Calculated properties

## Be3N2, (10-10)-oriented film, thickness ~7 Å, Zn replacing the outermost Be atoms
r²SCAN results
ionization energy: 4.41 eV

## Sc2C [P-3m1], Pt substituting for Sc, 1 in 18
r²SCAN results
density of electronic states g(E) within roughly 0.4 eV on either side of the Fermi level: 0.600 states/eV per atom

## ZnCoRhMn (110) surface [F-43m], slab thickness = 8.2 Å
GGA-PBEsol results
remark: doubtful
average nearest-neighbour interatomic distance: 2.459 Å
slab thickness between the outermost nuclei: 6.847 Å
closest atom–atom distance: 2.410 Å

## ordered Cd0.5Hg0.25Zn0.25Te [#38], substitutional B impurity at the Zn site, 1 in 4
MACE-MPA-0 (machine-learned potential) results
ΔE_sub: 3.15 eV

## SnBi12O20 [I23], Se_O defect (3-fold site), 1/20 substitution
r²SCAN results
ΔE_sub: 2.20 eV

## FeB-type ZrGe (110) surface, slab thickness = 3.4 Å
BEEF-vdW results
calculated band-gap energy: 0.00 eV
measured: bulk ZrGe (Pnma): band gap = 0 eV (metallic, no gap)

## Ir4Mn (110) surface [I4/m], slab thickness = 12.7 Å
HISS results
remark: not the ground state
calculated band-gap energy: 0.00 eV

## Fr2SnI4, (100) film, about 9 Å thick (on the ordered crystal's own axes), with Br for the outermost I
HSE results
ionization energy: 5.00 eV

## PdK2O2 [Cmc21], Li_i^0 defect, 30-atom cell, μi = μi(pure element)
HSE results
remark: doubtful: it includes the strain energy of another functional's geometry
E_f: 1.18 eV

## MoTa7, (100)-oriented film, slab thickness ca. 9 Å, Miller indices {110} in the underlying cubic lattice, Mn substitution at the outermost Mo positions
GGA-PBEsol results
average nearest-neighbour interatomic distance: 2.667 Å
vertical distance between the top and bottom atoms: 6.883 Å
nearest-neighbor distance between a substituted site and the rest of the film: 2.482 Å

## TiZr6C7 [R-3m], v_C^0 defect (site 3 of 4), periodic cell with 42 atoms
r²SCAN results
density of electronic states g(E) within roughly 0.4 eV on either side of the Fermi level: 0.146 states/eV per atom

## orthorhombic BeSiN2, Be_Si^0 defect, periodic cell with 32 atoms
r²SCAN results
average nearest-neighbor outward relaxation at the defect site: 0.049 Å
displacement d_max of the most displaced host atom: 0.163 Å

## RuV2Ta [F-43m]
r²SCAN results
unit-cell edge length a: 6.128 Å
theoretical density: 11.08 g/cc
average nearest-neighbour interatomic distance: 2.653 Å
closest atom–atom distance: 2.653 Å

## Sn6Ta6La [P6/mmm]
BLYP results
density of electronic states g(E) within roughly 0.4 eV on either side of the Fermi level: 0.401 states/eV per atom

## trirutile Ta2NiO6, Al_Ni defect, 1/4 substitution
HSE results
calculated largest energy gap near the Fermi level: 3.438 eV
calculated energy separation between the highest filled and lowest empty states: 0.000 eV
total magnetization of the cell: 5 μB
largest atomic spin magnetic moment: 1.742 μB

## KClF6 [R-3], (11-20) surface, 11.2 Å film
GGA-PBEsol results
surface formation energy: 0.04 J m-2